Simulation summary

When the Si–N scission of a water-solvated silicon nitride cluster (Si(NH2)3-NHSi(OH)3) by HF in combination with the H3O⁺ cation (3 additional explicit water molecules, 1 M preassociated etchant, associative pathway) is calculated with r²SCAN-D4/SMD//B3LYP-D4 (remark: this method missed its lab check), the Gibbs energy of the fifth transition state relative to the separated reactants (H transfer, 25 °C) is -130.9 kJ/mol, the Gibbs energy of the fifth intermediate relative to the separated reactants (adduct, 25 °C) is -152.8 kJ/mol and the Gibbs energy of the seventh transition state relative to the separated reactants (Si-N breaks, 25 °C) is -112.4 kJ/mol. We ran PBE0-D3(BJ)/SMD//B3LYP-D4 on OH⁻-mediated Si–Ge bond scission in the SiGe model cluster SiF3-Ge(GeH3)3 in water (explicit solvation by 3 further H2O, 1 mol dm⁻³ etchant, by an associative mechanism) (remark: this method missed its lab check; in ωB97M-V/SMD it lies below a neighboring minimum, so is no barrier from that side) and found that its Gibbs energy of the fifth transition state relative to the separated reactants (H transfer, 25 °C) is -46.6 kJ/mol. When the aqueous oxidation of the Cd-Se bond of Cd(OH)(H2O)2-SeH (a cluster model of CdSe) by Br2 (3 further explicit waters, etchant at 1 mol/L, multistep oxidation) is calculated with r²SCAN-D4/SMD//B3LYP-D4 (remark: this method missed its lab check; the vibrations don't confirm a saddle; includes the metal's uptake of water; the metal may hold too few waters), the Gibbs energy of the fifth transition state relative to the separated reactants (Cd-Se breaks, 25 °C) is -113.5 kJ/mol.